| Crystal | Space group | Functional | Remark | Bulk modulus [GPa] |
|---|---|---|---|---|
| trigonal LaInGe<sub>2</sub> | P-3m1 | DFT (PBEsol) | - | 65 |
| YPt2Pd | P4/mmm | HSE06 hybrid DFT | - | 166 |
| hexagonal Ti<sub>4</sub>SnC<sub>2</sub>Se | P-6m2 | MACE-MPA-0 (machine-learned potential) | - | 163 |
| GaPSSe3 | P1 | DFT (PBEsol) | - | 22 |
| trigonal Ti<sub>3</sub>TaGa<sub>2</sub>C<sub>2</sub> | P3m1 | DFT (PBEsol) | - | 166 |
| tetragonal PbSiGe<sub>6</sub> | I-4 | SevenNet-l3i5 (machine-learned potential) | - | 57 |
| rhombohedral Cd<sub>4</sub>HgSe<sub>2</sub>Te<sub>3</sub> | R3m | PET-MAD-S 1.6+D3(BJ) (machine-learned potential) | - | 43 |
| cubic Sc<sub>6</sub>Sn<sub>2</sub>O | Fm-3m | DFT (PBEsol) | - | 88 |
| trigonal Li<sub>2</sub>HfBr<sub>6</sub> | P-31m | PET-OMAD-S+D3(BJ) (machine-learned potential) | - | 18 |
| CuScO2 | C2/m | DFT (PBEsol) | doubtful: it relaxed to a cell whose proportions differ from the given one's by over 8% | 148 |
| orthorhombic YAgNi | Imma | DFT (PBEsol) | - | 109 |
| rhombohedral K<sub>3</sub>Ag<sub>3</sub>Sb<sub>2</sub> | R-3m | PET-MAD-S 1.6 (machine-learned potential) | - | 20 |
| Zr2Zn3In | Pmm2 | HSE06 hybrid DFT | - | 105 |
| Ge3Pb5 | P-43m | PET-OMAD-S (machine-learned potential) | - | 37 |
| hexagonal Ir<sub>3</sub>Ni<sub>3</sub>Ge<sub>2</sub>Si | P-62m | DFT (PBEsol) | - | 244 |
| rhombohedral Ta<sub>2</sub>W<sub>3</sub>Ge | R-3m | MACE-MPA-0 (machine-learned potential) | - | 250 |
| tetragonal AgCu<sub>2</sub>AuSn<sub>2</sub> | I4mm | DFT (PBEsol) | - | 100 |
| monoclinic Cu<sub>2</sub>Ga<sub>2</sub>Te<sub>3</sub>S | C2 | HSE12s | - | 56 |
| Mn2W | C2/m | DFT (PBEsol) | - | 255 |
| monoclinic MgBeO<sub>2</sub> | Cm | r2SCAN meta-GGA | - | 155 |
| rhombohedral Ba<sub>6</sub>MgZnSe<sub>8</sub> | R32 | MACE-MPA-0 (machine-learned potential) | - | 35 |
| BaSr3Pt2I2 | Pm | PET-MAD-S 1.6 (machine-learned potential) | - | 31 |
| monoclinic Ba<sub>2</sub>GeTe<sub>5</sub> | Cm | PET-OMat-S (machine-learned potential) | - | 20 |
| tetragonal Ru<sub>2</sub>IrSi<sub>3</sub> | P4/mmm | MACE-MPA-0 (machine-learned potential) | - | 303 |
| TaNiP | P-6m2 | PET-OMat-S (machine-learned potential) | - | 236 |
| monoclinic Ag<sub>3</sub>Al<sub>2</sub>GaO<sub>6</sub> | C2/m | DFT (PBEsol) | - | 166 |
| tetragonal YRuGe<sub>3</sub> | I4mm | HSE06 hybrid DFT | - | 115 |
| TiMoAl | P63/mmc | DFT (PBEsol) | - | 171 |
| hexagonal W<sub>4</sub>Cu<sub>3</sub> | P6/mmm | PET-MAD-S 1.6 (machine-learned potential) | - | 226 |
| monoclinic Mg<sub>2</sub>Hg<sub>2</sub>S<sub>2</sub>SeTe | Cm | SG4 | - | 48 |
| GaB2NP2 | P3m1 | PET-OMAD-S (machine-learned potential) | - | 160 |
| orthorhombic Ga<sub>3</sub>BP<sub>4</sub> | Amm2 | DFT (PBEsol) | - | 96 |